Calculated properties

Calculations on the reaction HfCp2Me2 → C12H15Hf* + H* (by C-H scission; HfCp2Me2 = bis(cyclopentadienyl)dimethylhafnium) at a full inhibitor layer of acetylacetone (enol) (bound by Hacac → C5H7O2* + ½ H2; 2.5 per nm²) on pristine Ru(0001) (lateral cell area 1.57 nm², under 10 Pa of gas) with transition-state theory on r²SCAN+rVV10 (remark: not checked against measurements; assumes that the H is carried off; the inhibitors move aside, over an unknown barrier; with estimated vibrations) yield a log10 of the net rate per site in s⁻¹, ignoring competing reactions (150 °C) of -9.1, a log10 of the net rate per site in s⁻¹, ignoring competing reactions (250 °C) of -8.1 and a log10 of the net rate per site in s⁻¹, ignoring competing reactions (350 °C) of -7.3.
Calculations on tricarbonyl(trimethylenemethane)ruthenium adsorbed on a full inhibitor layer of 1,3-diisopropylimidazol-2-ylidene (bound by IiPr → IiPr*; 1.3 per nm²), less one molecule per cell, on pristine Cu(111) (1.48 nm² supercell) with transition-state theory on r²SCAN+rVV10 (remark: not checked against measurements; with estimated vibrations) yield a Arrhenius activation energy of molecular desorption (250 °C) of 1.13 eV, a log10 of the prefactor of molecular desorption in s⁻¹ (250 °C) of 18.1, a log10 of the rate constant of molecular desorption in s⁻¹ (150 °C) of 4.6, a log10 of the rate constant of molecular desorption in s⁻¹ (250 °C) of 7.2 and a log10 of the rate constant of molecular desorption in s⁻¹ (350 °C) of 8.9.
Calculations on the reaction [C4H11Si]* + Ru(tmm)(CO)3 → [C4H11Si]Ru(tmm)(CO)2* + CO (Ru(tmm)(CO)3 = tricarbonyl(trimethylenemethane)ruthenium) at a full inhibitor layer of butylsilane (bound by SiH3(nBu) → SiC4H11* + ½ H2; 5.6 per nm²) on pristine (100) surface of TiN (1.78 nm² supercell) with r²SCAN+rVV10 (remark: not checked against measurements; from a constrained structure, not a true saddle; its electronic state is in doubt; other bonds change too) yield an activation barrier (from the adsorbed state) of 6.73 eV.
With transition-state theory on optB88-vdW//r²SCAN+rVV10, we obtain for H2O adsorbed on a full inhibitor layer of pivalic acid (bound by tBuCOOH + OH* → C5H9O2* + H2O; 3.3 per nm²) on a-HfO₂ with an OH site density of 6.7 sites/nm² (1.19 nm² supercell) (remark: r2SCAN+rVV10 missed its lab check on layers' densities and losses; includes a rearrangement of the surface; one patch of a glass that a learned potential made) a Arrhenius activation energy of molecular desorption (250 °C) of 0.78 eV, a log10 of the rate constant of molecular desorption in s⁻¹ (150 °C) of 7.5, a log10 of the rate constant of molecular desorption in s⁻¹ (250 °C) of 9.3, a log10 of the rate constant of molecular desorption in s⁻¹ (350 °C) of 10.5 and a log10 of the rate constant of molecular desorption in s⁻¹ (450 °C) of 11.3.
Calculations on HfCl4 adsorbed on a full inhibitor layer of (tert-butyl)(dimethylamino)dimethylsilane (bound by SiMe2(tBu)(NMe2) + H* → SiC6H15* + C2H7N; 2.1 per nm²), less one molecule per cell, on a-SiO₂ with an OH site density of 4.1 sites/nm² (1.45 nm² supercell) with r²SCAN+rVV10 (remark: not checked against measurements; one patch of a glass that a learned potential made; the slab has a lower form) yield a molecular adsorption energy (negative if bound) of -1.16 eV.
With transition-state theory on optB88-vdW//r²SCAN+rVV10, we obtain for the reaction HfCp(NMe2)3 → C11H22HfN3* + H* (by C-H scission; HfCp(NMe2)3 = (cyclopentadienyl)tris(dimethylamido)hafnium) at a full inhibitor layer of (dimethylamino)dimethyl(octyl)silane (bound by SiMe2(nOct)(NMe2) → SiC11H26N* + CH3*; 1.3 per nm²) on pristine W(110) (lateral cell area 1.48 nm², under 10 Pa of gas) (remark: not checked against measurements; an unconfirmed saddle; assumes that the H is carried off; with estimated vibrations) a log10 of the net rate per site in s⁻¹, ignoring competing reactions (150 °C) of -5.9, a log10 of the net rate per site in s⁻¹, ignoring competing reactions (250 °C) of -6.2 and a log10 of the net rate per site in s⁻¹, ignoring competing reactions (350 °C) of -6.3.
With transition-state theory on rev-vdW-DF2//r²SCAN+rVV10, we obtain for the reaction Cl* + HfCp(NMe2)3 → NMe2* + Hf(C5H5)Cl(NMe2)2 (HfCp(NMe2)3 = (cyclopentadienyl)tris(dimethylamido)hafnium) on Si(100)-2×1:Cl, with a single Cl on every dimer atom (lateral cell area 1.18 nm², under 10 Pa of gas) (remark: this method missed its lab check on sticking probabilities; a lower path may exist; an electron probably moves on adsorption) a Arrhenius activation energy of the reaction from the adsorbed state (250 °C) of 1.26 eV and a log10 of the rate constant of the reaction from the adsorbed state in s⁻¹ (250 °C) of -1.3.
With transition-state theory on r²SCAN+rVV10, we obtain for the reaction ZnEt2 → C4H9Zn* + H* (by C-H scission; ZnEt2 = diethylzinc) at a full inhibitor layer of butanethiol (bound by BuSH → C4H9S* + ½ H2; 5.9 per nm²), less one molecule per cell, on pristine Mo(110) (lateral cell area 1.54 nm², under 10 Pa of gas) (remark: not checked against measurements; from a constrained structure, not a true saddle; other bonds change too; the top may be a constrained point on the way into the layer; with estimated vibrations) a Arrhenius activation energy of the reaction from the adsorbed state (250 °C) of 0.04 eV, a log10 of the prefactor of the reaction from the adsorbed state in s⁻¹ (250 °C) of 12.1, a log10 of the rate constant of the reaction from the adsorbed state in s⁻¹ (250 °C) of 11.7, a log10 of the reverse rate constant in s⁻¹ (250 °C) of -4.8 and a log10 of the reaction probability per collision (250 °C) of -2.8.